Rb2AgAuH6 (rubidium silver gold hydride) in I4/mmm, (100) facet, 5.8 Å thick layer / MS-PBEl (remark: doubtful: it includes the strain energy of another functional's geometry) / surface energy 0.10 J m-2
Sr2OSe in Cmcm / GAM / volume 26.8 A^3/atom
lead titanium oxide in P21/m, Bi substitutional on Pb (BiPb), sublattice concentration 1/6 / r2SCAN+rVV10 / net magnetic moment of the simulation cell (spin only) 1 μB / maximum site-projected spin moment 0.167 μB
PdNiSn4 intermetallic in P21/c, (010) facet, 10.4 Å thick layer / hybrid DFT (HSE06) (remark: doubtful: it includes the strain energy of another functional's geometry) / surface energy 0.68 J m-2
Ba5Mg intermetallic in P4/mmm, (110) facet, 6.1 Å thick layer / DFT (r2SCAN) (remark: doubtful) / density of states N(E) averaged over approximately EF ± 0.2 eV 1.356 states/eV per atom
CoNi2Zn intermetallic in I4/mmm, (100) facet, 5.3 Å thick layer / SOGGA (remark: doubtful: it includes the strain energy of another functional's geometry) / surface energy 2.45 J m-2
wolframite-type nickel(II) molybdate, Ti substitutional on Mo (TiMo), sublattice concentration 1/8 / DFT (r2SCAN) (remark: not the ground state) / net magnetic moment of the simulation cell (spin only) 14 μB / maximum site-projected spin moment 1.609 μB
IrPTe in Pca21 / DFT (PBEsol) / K0 172 GPa
Sc2IrAl intermetallic in Fm-3m, neutral Ir vacancy (VIr), cell size N_atoms = 32 / DFT (PBEsol) / density of states N(E) averaged over approximately EF ± 0.4 eV 0.498 states/eV per atom
HfSnS4 (hafnium tin sulfide) in P-3m1, neutral S vacancy (VS) (site 2 of 4), 36-atom cell, μi = μi(pure element) / vdW-DF2 (remark: doubtful: it includes the strain energy of another functional's geometry) / formation energy 4.12 eV
WMo2S4Te2 in Cm, freestanding sheet, 1L nanosheet / r2SCAN+D3(BJ) (remark: doubtful) / directionally averaged hole effective mass (harmonic mean) 0.702 m0
Mn3Ge (manganese germanide) in Pm-3m, (311) facet, 4.3 Å thick layer / DFT (PBEsol) (remark: doubtful) / surface energy 2.21 J m-2
magnesium germanium diphosphide in P-4m2, neutral P vacancy (VP), 32-atom cell, μi = μi(pure element) / DFT (PBEsol) / formation energy 1.41 eV
TiNbAl intermetallic in P63/mmc, (10-10) facet, 7.9 Å thick layer / SCAN+rVV10 / surface energy 2.67 J m-2
Hg3AsS4Br in P63mc, In substitutional on Hg (InHg), sublattice concentration 1/12 / DFT (PBEsol) (remark: doubtful) / energy of substitution -0.05 eV
MgCd4HgS6 (magnesium cadmium mercury sulfide) in Cm, neutral S vacancy (VS) (site 2 of 6), cell size N_atoms = 36 / PBEsol0 / calculated largest energy gap near the Fermi level 2.683 eV / calculated highest occupied to lowest unoccupied eigenvalue gap 2.683 eV